First-principles data

Hf$_{4}$GaGe [P4/mbm], (2+2) SL
functional: PET-MAD-S 1.6 (machine-learned potential)
enthalpy of formation: -0.61 eV per atom